First-principles data

Compound	Space group	Theory	Remark	net spin moment [μB/atom]
CaTa2SbO3N3	R3, no. 146	DFT-r2SCAN	-	0.00
Sc3ZrN3	Cm, no. 8	DFT-PBEsol	-	0.00
CaTh3P3	Pm-3m, no. 221	DFT-r2SCAN	-	0.00
Zr4WGe3	P-31m, no. 162	DFT-r2SCAN	-	0.00
Y6ScS8	Fm-3m, no. 225	DFT-r2SCAN	-	0.00
CoNi7Si8	P-1	DFT-r2SCAN	-	0.00
BeH2	Ibam, no. 72	HSE06+D3	-	0.00
Nb3Cu	Pm-3n, no. 223	DFT-r2SCAN	the magnetic order is undecided	0.13
Cu4Zn5Al	P4/m, no. 83	DFT-r2SCAN	-	0.00
LiPaO3	Cmcm	DFT-r2SCAN	-	0.00
Ti6Os5Cd	P4/mmm, no. 123	DFT-r2SCAN	the magnetic order is undecided	0.00
K2NiF5	Pnma, no. 62	r2SCAN+U	-	0.00
Se5S	P2/c, no. 13	r2SCAN+rVV10	-	0.00
Mo2Tc	I4/mmm	DFT-r2SCAN	-	0.00
Mn2NH	I-42d, no. 122	DFT-r2SCAN	-	0.00
PtTiO4	I41md	r2SCAN+U	-	0.00